Relaxed structures from a DFT study of N on C's site at the intrinsic stacking fault on (111) in C (Fd-3m)

They can include metastable forms and reference structures, such as a clean host or a free molecule. Learned potentials proposed many of the starting structures, and made any amorphous part.

A guest at one site (C263N, net moment 1 μB), relaxed in r2SCAN:
264
Lattice="7.5515 -4.3599 0 0 8.7197 0 0 0 22.6649" pbc="T T T"
C 6.293 -2.184 1.515
C 2.518 -0.004 1.515
C 5.035 -0.004 1.515
C 1.259 2.176 1.515
C 3.776 2.176 1.515
C 6.293 2.176 1.515
C 0.001 4.355 1.515
C 2.518 4.355 1.515
C 5.034 4.355 1.515
C 1.259 6.535 1.515
C 3.776 6.535 1.515
C 0 8.715 1.515
C 3.776 -0.731 2.029
C 6.294 -0.732 2.03
C 0 1.449 2.029
C 2.518 1.449 2.029
C 5.035 1.449 2.029
C 1.259 3.628 2.029
C 3.776 3.628 2.029
C 6.293 3.628 2.03
C 0 5.808 2.029
C 2.518 5.808 2.028
C 5.035 5.808 2.029
C 1.259 7.988 2.029
C 3.776 -0.734 3.57
C 6.294 -0.733 3.572
C 0 1.447 3.571
C 2.518 1.447 3.571
C 5.035 1.447 3.571
C 1.259 3.626 3.571
C 3.776 3.626 3.571
C 6.292 3.626 3.572
C 0 5.806 3.57
C 2.518 5.805 3.568
C 5.035 5.806 3.57
C 1.259 7.986 3.57
C 5.035 -1.46 4.084
C 1.259 0.72 4.084
C 3.776 0.72 4.084
C 6.294 0.72 4.085
C 0.002 2.899 4.087
C 2.518 2.899 4.087
C 5.033 2.899 4.087
C 1.259 5.079 4.084
C 3.776 5.079 4.084
C 6.293 5.08 4.085
C 0 7.259 4.084
C 2.518 7.257 4.081
C 5.036 -1.462 5.625
C 1.259 0.716 5.626
C 3.776 0.716 5.626
C 6.294 0.719 5.626
C 0.003 2.897 5.631
C 2.518 2.898 5.631
C 5.032 2.897 5.631
C 7.551 2.898 5.625
C 1.259 5.077 5.625
C 3.776 5.077 5.625
C 6.293 5.078 5.626
C 2.518 7.253 5.619
C 6.295 -2.188 6.14
C 2.518 -0.019 6.128
C 5.036 -0.008 6.139
C 1.265 2.169 6.149
C 3.77 2.169 6.149
C 6.291 2.172 6.14
C 0.002 4.351 6.142
C 2.518 4.352 6.142
C 5.033 4.351 6.142
C 1.258 6.529 6.136
C 3.777 6.529 6.136
C -0.001 8.711 6.139
C 6.296 -2.186 7.68
C 2.518 -0.029 7.659
C 5.037 -0.009 7.679
C 1.265 2.167 7.701
C 3.771 2.167 7.701
C 6.291 2.174 7.68
C 0.003 4.352 7.684
C 2.518 4.353 7.685
C 5.032 4.352 7.684
C 7.55 4.351 7.679
C 1.256 6.529 7.677
C 3.779 6.529 7.677
C 3.781 -0.744 8.186
C 6.297 -0.732 8.195
C 0.003 1.447 8.195
C 2.518 1.398 8.198
C 5.032 1.447 8.195
C 7.547 1.448 8.194
C 1.267 3.629 8.209
C 3.768 3.629 8.209
C 6.29 3.628 8.195
C 2.518 5.809 8.194
C 5.039 5.808 8.194
C 1.254 7.976 8.186
C 5.053 -2.893 9.734
C 3.79 -0.752 9.729
C 6.299 -0.725 9.735
N 2.518 1.25 9.663
C 0.022 1.456 9.728
C 5.013 1.456 9.729
C 7.534 1.466 9.734
C 6.288 3.635 9.735
C 2.518 5.82 9.734
C 1.245 7.967 9.729
C 1.261 3.669 9.752
C 3.774 3.669 9.752
C 1.275 0.689 10.226
C 3.76 0.689 10.226
C 2.518 7.259 10.25
C 6.305 -3.631 10.252
C 5.05 -1.455 10.25
C 6.281 0.729 10.252
C 0.015 2.914 10.257
C 5.02 2.914 10.257
C 7.537 2.905 10.25
C 1.236 5.117 10.254
C 3.799 5.117 10.254
C 2.518 3.173 10.357
C 6.297 -3.626 11.814
C 2.518 -1.451 11.813
C 5.038 -1.445 11.815
C 1.271 0.734 11.799
C 3.764 0.734 11.799
C 6.29 0.734 11.814
C 0.004 2.915 11.817
C 5.031 2.915 11.817
C 7.548 2.915 11.815
C 2.518 2.96 11.82
C 1.25 5.103 11.819
C 3.785 5.103 11.819
C 5.039 -2.895 12.339
C 1.261 -0.719 12.331
C 3.774 -0.719 12.331
C 6.293 -0.719 12.337
C 0.006 1.461 12.328
C 2.518 1.469 12.316
C 5.029 1.461 12.328
C 7.548 1.465 12.339
C 6.293 3.641 12.337
C 2.518 5.822 12.338
C 1.253 3.652 12.353
C 3.782 3.652 12.353
C 5.037 -2.897 13.902
C 1.26 -0.719 13.897
C 3.775 -0.719 13.897
C 6.293 -0.719 13.9
C 0.004 1.46 13.896
C 2.518 1.462 13.89
C 5.031 1.46 13.896
C 7.549 1.462 13.902
C 1.255 3.645 13.906
C 3.78 3.645 13.906
C 6.293 3.641 13.9
C 2.518 5.821 13.902
C 6.295 -3.626 14.417
C 2.518 -1.446 14.417
C 5.035 -1.445 14.418
C 1.261 0.734 14.413
C 3.774 0.734 14.413
C 6.291 0.734 14.417
C 0 2.913 14.419
C 2.518 2.915 14.417
C 5.035 2.913 14.419
C 1.257 5.096 14.422
C 3.778 5.096 14.422
C 0 7.275 14.418
C 6.294 -3.627 15.957
C 2.518 -1.447 15.957
C 5.034 -1.447 15.958
C 1.26 0.733 15.956
C 3.775 0.733 15.956
C 6.292 0.732 15.957
C 0 2.911 15.958
C 2.518 2.912 15.957
C 5.035 2.911 15.958
C 1.258 5.093 15.959
C 3.777 5.093 15.959
C 0.001 7.273 15.958
C 3.776 -2.174 16.473
C 6.293 -2.175 16.472
C 0.001 0.006 16.471
C 2.518 0.006 16.471
C 5.034 0.006 16.471
C 1.259 2.185 16.471
C 3.776 2.185 16.471
C 6.293 2.185 16.472
C 0 4.365 16.472
C 2.518 4.365 16.472
C 5.035 4.365 16.472
C 1.259 6.546 16.473
C 3.776 -2.176 18.014
C 6.293 -2.177 18.013
C 0.001 0.004 18.013
C 2.518 0.004 18.013
C 5.034 0.004 18.013
C 1.259 2.183 18.013
C 3.776 2.183 18.013
C 6.293 2.183 18.013
C 0 4.363 18.013
C 2.518 4.363 18.013
C 5.035 4.363 18.013
C 1.259 6.544 18.014
C 5.035 -2.904 18.527
C 1.259 -0.724 18.527
C 3.776 -0.724 18.527
C 6.293 -0.724 18.527
C 0 1.456 18.527
C 2.518 1.456 18.527
C 5.035 1.456 18.527
C 1.259 3.636 18.527
C 3.776 3.636 18.527
C 6.294 3.636 18.527
C 0 5.816 18.527
C 2.518 5.816 18.527
C 5.035 -2.906 20.069
C 1.259 -0.726 20.069
C 3.776 -0.726 20.069
C 6.293 -0.726 20.069
C 0 1.454 20.069
C 2.518 1.454 20.069
C 5.035 1.454 20.069
C 1.259 3.634 20.069
C 3.776 3.634 20.069
C 6.293 3.634 20.069
C 0 5.814 20.069
C 2.518 5.814 20.069
C 6.293 -3.633 20.583
C 2.518 -1.453 20.583
C 5.035 -1.453 20.583
C 1.259 0.727 20.583
C 3.776 0.727 20.583
C 6.293 0.727 20.583
C 0 2.907 20.583
C 2.518 2.907 20.583
C 5.035 2.907 20.583
C 1.259 5.087 20.583
C 3.776 5.087 20.583
C 0 7.267 20.583
C 5.035 -1.455 22.124
C 1.259 0.725 22.125
C 3.776 0.725 22.125
C 6.293 0.725 22.125
C 0 2.905 22.124
C 2.518 2.905 22.124
C 5.035 2.905 22.124
C 1.259 5.085 22.124
C 3.776 5.085 22.124
C 6.293 5.085 22.125
C 0 7.265 22.124
C 2.518 7.265 22.124
C 6.293 -2.182 22.638
C 2.518 -0.002 22.638
C 5.035 -0.002 22.639
C 1.259 2.178 22.638
C 3.776 2.178 22.638
C 6.293 2.178 22.638
C 0 4.357 22.638
C 2.518 4.357 22.638
C 5.035 4.357 22.638
C 1.259 6.537 22.638
C 3.776 6.537 22.638
C 0 8.717 22.639

A guest at one site (C263N, net moment 1 μB), relaxed in r2SCAN:
264
Lattice="7.5515 -4.3599 0 0 8.7197 0 0 0 22.6649" pbc="T T T"
C 3.777 -2.18 1.509
C 6.294 -2.18 1.51
C 0.001 0 1.51
C 2.518 0 1.51
C 5.035 0 1.509
C 1.26 2.18 1.51
C 3.777 2.18 1.51
C 6.294 2.18 1.509
C 0.001 4.359 1.509
C 2.518 4.359 1.509
C 5.035 4.36 1.509
C 1.26 6.539 1.51
C 5.035 -2.907 2.022
C 1.26 -0.727 2.023
C 3.776 -0.727 2.022
C 6.294 -0.727 2.022
C 0.001 1.453 2.023
C 2.518 1.453 2.023
C 5.036 1.453 2.022
C 1.26 3.633 2.022
C 3.777 3.633 2.022
C 6.294 3.633 2.022
C 0.001 5.813 2.022
C 2.518 5.813 2.022
C 5.035 -2.906 3.561
C 1.26 -0.727 3.562
C 3.776 -0.727 3.56
C 6.293 -0.726 3.561
C 0.001 1.453 3.562
C 2.519 1.453 3.562
C 5.036 1.453 3.561
C 1.26 3.633 3.56
C 3.777 3.633 3.561
C 6.294 3.633 3.56
C 0.001 5.812 3.561
C 2.518 5.812 3.561
C 6.293 -3.633 4.074
C 2.518 -1.454 4.074
C 5.034 -1.452 4.073
C 1.26 0.726 4.075
C 3.778 0.727 4.074
C 6.294 0.726 4.075
C 0 2.907 4.074
C 2.519 2.907 4.074
C 5.037 2.907 4.073
C 1.26 5.084 4.073
C 3.777 5.086 4.075
C 0.001 7.265 4.074
C 6.292 -3.633 5.612
C 5.033 -1.452 5.611
C 1.26 0.726 5.613
C 3.779 0.727 5.612
C 6.294 0.726 5.616
C -0.001 2.908 5.612
C 2.52 2.908 5.612
C 5.038 2.908 5.611
C 1.26 5.083 5.611
C 3.777 5.086 5.616
C 0.001 7.264 5.612
C 2.519 7.264 5.612
C 3.776 -2.18 6.129
C 6.288 -2.177 6.121
C 2.52 -0.002 6.123
C 5.035 0 6.129
C 1.26 2.182 6.123
C 3.782 2.183 6.121
C 6.294 2.18 6.129
C 0.001 4.359 6.129
C 2.519 4.359 6.129
C 5.035 4.36 6.129
C 7.55 4.358 6.123
C 1.26 6.533 6.121
C 3.776 -2.181 7.672
C 6.286 -2.176 7.655
C 2.522 -0.002 7.659
C 5.036 0 7.672
C 1.26 2.184 7.659
C 3.784 2.184 7.655
C 6.294 2.179 7.672
C 0 4.36 7.672
C 2.519 4.36 7.672
C 5.035 4.36 7.672
C 7.549 4.357 7.659
C 1.26 6.531 7.655
C 5.035 -2.906 8.184
C 7.536 -2.897 8.156
C 3.777 -0.727 8.184
C 6.293 -0.727 8.184
C 2.535 1.463 8.156
C 5.035 1.454 8.184
C 1.26 3.634 8.184
C 3.777 3.633 8.184
C 6.293 3.633 8.184
C 0.001 5.813 8.184
C 2.518 5.813 8.184
C 1.26 7.973 8.156
C 5.039 -2.907 9.729
C 1.26 -0.724 9.691
C 3.775 -0.726 9.729
C 6.296 -0.73 9.729
C 0.003 1.452 9.691
C 2.516 1.452 9.691
C 5.031 1.452 9.729
C 1.26 3.631 9.729
C 3.774 3.63 9.729
C 6.296 3.634 9.729
C 0.002 5.817 9.729
C 2.517 5.817 9.729
C 1.26 0.726 9.977
C 6.305 -3.634 10.243
C 5.036 -1.454 10.247
C 2.513 -1.443 10.243
C 3.765 0.726 10.243
C 6.294 0.726 10.247
C 0.007 2.896 10.243
C 2.512 2.897 10.243
C 5.035 2.906 10.247
C 1.26 5.087 10.247
C 3.777 5.086 10.247
C 0.007 7.276 10.243
C 6.314 -3.639 11.816
C 5.038 -1.455 11.814
C 2.513 -1.433 11.816
C 3.757 0.72 11.816
C 6.294 0.726 11.813
C 0.016 2.892 11.816
C 2.503 2.892 11.816
C 5.033 2.905 11.814
C 1.26 5.089 11.814
C 3.777 5.086 11.813
C 0.006 7.287 11.816
N 1.26 0.726 12.024
C 5.045 -2.908 12.339
C 3.777 -0.727 12.339
C 6.3 -0.735 12.339
C 5.026 1.452 12.339
C 1.26 3.633 12.339
C 3.771 3.625 12.339
C 6.294 3.633 12.339
C 0.005 5.822 12.339
C 2.514 5.822 12.339
C 1.26 -0.703 12.382
C 0.022 1.441 12.382
C 2.498 1.441 12.382
C 5.036 -2.907 13.906
C 7.542 -2.901 13.937
C 3.776 -0.726 13.908
C 6.294 -0.727 13.906
C 2.528 1.459 13.937
C 5.035 1.453 13.906
C 1.26 3.632 13.908
C 3.777 3.633 13.906
C 6.295 3.633 13.908
C 0.001 5.813 13.906
C 2.518 5.813 13.906
C 1.26 7.981 13.937
C 5.035 -1.453 14.423
C 7.55 -1.45 14.434
C 1.26 0.726 14.448
C 3.781 0.726 14.434
C 6.294 0.726 14.421
C 2.52 2.91 14.434
C 5.036 2.907 14.423
C 7.55 2.902 14.434
C 1.26 5.086 14.423
C 3.777 5.086 14.421
C 6.289 5.086 14.434
C 2.521 7.262 14.434
C 2.521 -1.456 15.97
C 5.036 -1.454 15.965
C 1.26 0.726 15.976
C 3.78 0.725 15.97
C 6.294 0.726 15.964
C 0.001 2.91 15.97
C 2.519 2.91 15.97
C 5.035 2.906 15.965
C 7.55 2.904 15.97
C 1.26 5.087 15.965
C 3.777 5.086 15.964
C 6.291 5.085 15.97
C 3.778 -2.181 16.48
C 6.293 -2.18 16.481
C 2.52 -0.001 16.484
C 5.037 -0.001 16.48
C 1.26 2.182 16.484
C 3.778 2.18 16.481
C 6.293 2.179 16.48
C 0.001 4.361 16.48
C 2.518 4.361 16.48
C 5.034 4.359 16.48
C 7.551 4.359 16.484
C 1.26 6.539 16.481
C 3.778 -2.181 18.02
C 6.294 -2.18 18.02
C 0 -0.001 18.021
C 2.519 -0.001 18.021
C 5.036 -0.001 18.02
C 1.26 2.181 18.021
C 3.777 2.18 18.02
C 6.293 2.179 18.02
C 0.001 4.361 18.02
C 2.518 4.361 18.02
C 5.034 4.359 18.02
C 1.26 6.539 18.02
C 5.035 -2.907 18.533
C 1.26 -0.727 18.533
C 3.778 -0.727 18.533
C 6.294 -0.727 18.533
C 0.001 1.453 18.533
C 2.518 1.453 18.533
C 5.035 1.453 18.533
C 1.26 3.634 18.533
C 3.776 3.633 18.533
C 6.293 3.632 18.533
C 0.001 5.813 18.533
C 2.518 5.813 18.533
C 5.035 -2.907 20.071
C 1.26 -0.727 20.071
C 3.777 -0.727 20.071
C 6.294 -0.727 20.071
C 0.001 1.453 20.071
C 2.518 1.453 20.071
C 5.035 1.453 20.071
C 1.26 3.633 20.071
C 3.777 3.633 20.071
C 6.294 3.633 20.071
C 0.001 5.813 20.071
C 2.518 5.813 20.071
C 6.294 -3.634 20.584
C 2.518 -1.454 20.584
C 5.036 -1.454 20.584
C 1.26 0.726 20.584
C 3.777 0.726 20.584
C 6.294 0.726 20.584
C 0.001 2.906 20.584
C 2.518 2.906 20.584
C 5.035 2.906 20.584
C 1.26 5.087 20.584
C 3.777 5.086 20.584
C 0.001 7.266 20.584
C 6.294 -3.633 22.123
C 2.518 -1.453 22.123
C 5.035 -1.454 22.123
C 1.26 0.726 22.123
C 3.777 0.726 22.123
C 6.294 0.726 22.123
C 0.001 2.906 22.123
C 2.518 2.906 22.123
C 5.035 2.906 22.123
C 1.26 5.086 22.123
C 3.777 5.086 22.123
C 0.001 7.266 22.123
C 3.777 -2.18 22.636
C 6.294 -2.18 22.636
C 0.001 0 22.636
C 2.518 0 22.636
C 5.035 0 22.636
C 1.26 2.18 22.636
C 3.777 2.18 22.636
C 6.294 2.18 22.636
C 0.001 4.36 22.636
C 2.518 4.36 22.636
C 5.035 4.36 22.636
C 1.26 6.54 22.636

A guest at one site (C263N, net moment 1 μB), relaxed in r2SCAN:
264
Lattice="7.5515 -4.3599 0 0 8.7197 0 0 0 22.6649" pbc="T T T"
C 3.778 -2.18 1.515
C 6.295 -2.18 1.515
C 0.002 0 1.515
C 2.519 0 1.515
C 5.036 0 1.516
C 1.261 2.18 1.515
C 3.778 2.18 1.516
C 6.295 2.18 1.516
C 0.002 4.36 1.515
C 2.519 4.36 1.516
C 5.036 4.36 1.516
C 1.26 6.54 1.515
C 5.036 -2.907 2.029
C 1.26 -0.727 2.029
C 3.777 -0.727 2.029
C 6.294 -0.727 2.029
C 0.001 1.453 2.029
C 2.519 1.453 2.03
C 5.036 1.453 2.03
C 1.26 3.633 2.029
C 3.777 3.633 2.03
C 6.294 3.633 2.029
C 0.001 5.813 2.029
C 2.519 5.813 2.029
C 5.034 -2.907 3.571
C 1.259 -0.727 3.571
C 3.776 -0.727 3.571
C 6.293 -0.728 3.571
C 0 1.452 3.571
C 2.517 1.452 3.571
C 5.034 1.452 3.572
C 1.259 3.632 3.571
C 3.776 3.632 3.572
C 6.293 3.632 3.571
C 0 5.812 3.571
C 2.517 5.812 3.571
C 5.034 -1.454 4.085
C 1.258 0.726 4.085
C 3.775 0.726 4.086
C 6.293 0.725 4.085
C 0 2.905 4.085
C 2.517 2.905 4.086
C 5.033 2.905 4.086
C 1.258 5.085 4.085
C 3.775 5.086 4.085
C 6.292 5.085 4.085
C -0.001 7.265 4.085
C 2.517 7.266 4.085
C 5.032 -1.455 5.626
C 7.55 -1.456 5.627
C 1.257 0.725 5.627
C 3.774 0.725 5.628
C 6.291 0.724 5.627
C 2.515 2.904 5.628
C 5.031 2.904 5.628
C 7.549 2.904 5.626
C 1.257 5.084 5.626
C 3.774 5.085 5.627
C 6.291 5.085 5.626
C 2.515 7.265 5.627
C 6.29 -2.182 6.139
C 2.515 -0.001 6.143
C 5.032 -0.002 6.141
C 7.55 -0.003 6.14
C 1.257 2.177 6.143
C 3.772 2.177 6.145
C 6.29 2.177 6.14
C 2.515 4.358 6.141
C 5.032 4.358 6.14
C 7.549 4.357 6.139
C 1.256 6.537 6.139
C 3.773 6.539 6.14
C 6.288 -2.182 7.679
C 2.513 -0.002 7.686
C 5.031 -0.002 7.683
C 7.55 -0.004 7.682
C 1.255 2.176 7.686
C 3.77 2.176 7.69
C 6.289 2.176 7.681
C 2.515 4.357 7.683
C 5.03 4.357 7.681
C 7.547 4.356 7.678
C 1.255 6.536 7.679
C 3.772 6.539 7.682
C 7.545 -2.91 8.192
C 3.773 -0.726 8.199
C 6.29 -0.73 8.195
C 2.508 1.447 8.211
C 7.548 1.448 8.193
C 5.031 1.45 8.199
C 1.258 3.629 8.199
C 3.772 3.63 8.199
C 6.289 3.63 8.194
C 2.514 5.811 8.195
C 5.029 5.812 8.193
C 1.253 7.988 8.192
C 7.534 -2.912 9.728
C 3.773 -0.724 9.74
C 6.291 -0.73 9.735
C 7.548 1.445 9.731
C 5.031 1.451 9.739
C 1.261 3.628 9.74
C 3.773 3.63 9.739
C 6.286 3.629 9.732
C 2.514 5.812 9.735
C 5.026 5.813 9.731
C 1.246 7.98 9.728
C 2.508 1.447 9.769
C 7.542 2.892 10.249
C 6.276 5.084 10.249
C 2.514 -1.451 10.25
C 5.031 -1.453 10.254
C 1.212 0.699 10.26
C 3.774 0.729 10.268
C 6.294 0.72 10.253
C 0.001 2.901 10.25
C 2.519 2.902 10.268
C 5.033 2.905 10.254
C 1.258 5.083 10.254
C 3.772 5.089 10.253
N 1.061 0.612 11.727
C 2.509 -1.431 11.807
C 5.035 -1.448 11.817
C 3.809 0.744 11.833
C 6.315 0.715 11.816
C 0.016 2.887 11.807
C 2.55 2.925 11.833
C 5.042 2.91 11.817
C 7.537 2.876 11.812
C 1.264 5.083 11.817
C 3.778 5.11 11.816
C 6.26 5.088 11.812
C 5.024 -2.894 12.337
C 7.525 -2.94 12.308
C 3.776 -0.71 12.342
C 6.302 -0.737 12.337
C 5.074 1.448 12.34
C 1.274 3.624 12.342
C 6.287 3.629 12.336
C 3.792 3.669 12.34
C 0.006 5.796 12.337
C 2.514 5.825 12.337
C 1.217 7.986 12.308
C 2.745 1.584 12.437
C 5.04 -2.899 13.901
C 1.26 -0.712 13.882
C 3.783 -0.719 13.902
C 6.303 -0.727 13.899
C 0.014 1.446 13.882
C 2.564 1.479 13.904
C 5.054 1.454 13.904
C 1.269 3.634 13.902
C 3.787 3.649 13.904
C 6.296 3.634 13.899
C 0.01 5.813 13.901
C 2.523 5.821 13.899
C 6.302 -3.631 14.412
C 2.522 -1.445 14.409
C 5.043 -1.449 14.419
C 1.274 0.734 14.395
C 3.797 0.731 14.434
C 6.307 0.728 14.421
C 0.011 2.905 14.409
C 2.532 2.921 14.434
C 5.043 2.911 14.42
C 1.267 5.09 14.419
C 3.785 5.096 14.421
C 0.007 7.272 14.412
C 1.269 0.732 15.947
C 6.302 -3.629 15.954
C 2.522 -1.446 15.953
C 5.043 -1.449 15.958
C 3.79 0.729 15.964
C 6.304 0.729 15.96
C 0.009 2.906 15.953
C 2.527 2.916 15.964
C 5.043 2.911 15.959
C 1.267 5.09 15.958
C 3.784 5.094 15.96
C 0.009 7.271 15.954
C 3.783 -2.174 16.471
C 6.301 -2.177 16.47
C 0.01 0.005 16.467
C 2.525 0.005 16.469
C 5.045 0.003 16.477
C 1.268 2.183 16.469
C 3.785 2.185 16.476
C 6.302 2.184 16.471
C 0.009 4.362 16.471
C 2.526 4.366 16.477
C 5.043 4.365 16.471
C 1.266 6.545 16.47
C 3.782 -2.175 18.013
C 6.3 -2.177 18.012
C 0.008 0.004 18.011
C 2.523 0.004 18.012
C 5.043 0.003 18.016
C 1.266 2.182 18.012
C 3.784 2.184 18.015
C 6.301 2.183 18.013
C 0.008 4.362 18.013
C 2.524 4.365 18.016
C 5.042 4.364 18.013
C 1.265 6.544 18.012
C 5.041 -2.903 18.526
C 1.265 -0.723 18.526
C 3.782 -0.723 18.527
C 6.3 -0.724 18.528
C 0.007 1.456 18.526
C 2.524 1.456 18.527
C 5.042 1.456 18.528
C 1.266 3.636 18.527
C 3.783 3.637 18.528
C 6.3 3.637 18.526
C 0.007 5.816 18.526
C 2.524 5.817 18.528
C 5.04 -2.904 20.069
C 1.264 -0.724 20.069
C 3.781 -0.724 20.069
C 6.299 -0.725 20.069
C 0.006 1.455 20.069
C 2.522 1.455 20.069
C 5.04 1.456 20.069
C 1.264 3.635 20.069
C 3.782 3.636 20.069
C 6.299 3.636 20.068
C 0.006 5.815 20.069
C 2.522 5.816 20.069
C 6.298 -3.631 20.582
C 2.522 -1.451 20.583
C 5.039 -1.451 20.583
C 1.264 0.729 20.583
C 3.781 0.729 20.583
C 6.298 0.729 20.583
C 0.005 2.908 20.583
C 2.522 2.909 20.583
C 5.04 2.909 20.583
C 1.264 5.089 20.583
C 3.781 5.089 20.583
C 0.005 7.268 20.582
C 6.297 -3.632 22.124
C 2.521 -1.452 22.125
C 5.038 -1.452 22.125
C 1.262 0.728 22.125
C 3.779 0.728 22.125
C 6.297 0.728 22.125
C 0.004 2.908 22.125
C 2.521 2.908 22.125
C 5.038 2.908 22.125
C 1.262 5.088 22.125
C 3.779 5.088 22.125
C 0.004 7.268 22.124
C 3.779 -2.179 22.639
C 6.296 -2.179 22.639
C 0.003 0.001 22.638
C 2.52 0.001 22.639
C 5.038 0.001 22.639
C 1.262 2.181 22.639
C 3.779 2.181 22.639
C 6.296 2.181 22.639
C 0.003 4.361 22.639
C 2.52 4.361 22.639
C 5.038 4.361 22.639
C 1.262 6.541 22.639
